Formula & Space group & Case & Functional & Remark & Result \\
\hline
Pd13Te3 & Fd-3m & - & PBEsol & - & DOS near E$_{F}$ (about ±0.4 eV) 0.583 states/eV per atom \\
Cl$_{2}$Co$_{3}$O$_{10}$Se$_{4}$ & C2/m & - & HISS & - & computed largest energy gap near the Fermi level 5.261 eV; computed HOMO-LUMO gap 5.261 eV; largest atomic spin magnetic moment 2.719 Bohr magnetons \\
Co$_{5}$Ni$_{4}$Ru & Pm & - & BEEF-vdW & doubtful: it includes the strain energy of another functional's geometry & enthalpy of formation 0.05 eV per atom \\
(110)-oriented AgCaLaMg surface & P4mm & d$_{slab}$ = 8.0 Å & HISS+SOC & - & DOS near E$_{F}$ (about ±0.2 eV) 0.664 states/eV per atom \\
Ag$_{5}$CuTi$_{4}$ & Amm2 & - & r2SCAN & - & magnetization M 0.41 Bohr magnetons per atom \\
(110)-oriented Co$_{4}$RuZr$_{5}$ surface & P4/mmm & d$_{slab}$ = 9.0 Å & r2SCAN & - & vacuum work function 3.98 eV \\
rock-salt ZrN & Fm-3m & Sb substituting for Zr, 1 in 16 & HSE06 & - & ΔE$_{sub}$ 7.39 eV \\
(11$\bar{2}$0)-oriented LaSeTeTl surface & R3m & d$_{slab}$ = 6.7 Å & HSE06 & - & average nearest-neighbor distance ⟨d$_{NN}$⟩ 2.987 angstrom; separation of the film's two opposite outermost atomic planes 4.765 angstrom; minimum interatomic distance 2.782 angstrom \\
(0001)-oriented Au$_{2}$Co$_{3}$Ta$_{2}$ surface & R$\bar{3}$m & d$_{slab}$ = 19.9 Å & HISS & doubtful: it includes the strain energy of another functional's geometry & γ$_{surf}$ 1.37 J/m^2 \\
B1 yttrium nitride & - & Ru substituting for Y, 25% Ru-doped & optB88-vdW+SOC & - & net magnetic moment of the simulation cell (spin only) 0.986 Bohr magnetons; largest atomic spin magnetic moment 0.666 Bohr magnetons; largest magnitude of the atomic orbital moment μ$_{L}$ 0.014 Bohr magnetons \\
CoNiP$_{2}$Sr & I$\bar{4}$m2 & neutral Ni-on-Co antisite defect, supercell size: 25 atoms & HSE06 & - & DOS near E$_{F}$ (about ±0.4 eV) 0.347 states/eV per atom; spin polarisation in the vicinity of the Fermi level 17.39 %; net magnetic moment of the simulation cell (spin only) 7.74 Bohr magnetons; largest atomic spin magnetic moment 1.569 Bohr magnetons \\
(11$\bar{2}$0)-oriented Mg$_{2}$RhSr surface & R3m & d$_{slab}$ = 9.2 Å & r2SCAN+SOC & - & DOS near E$_{F}$ (about ±0.2 eV) 0.536 states/eV per atom \\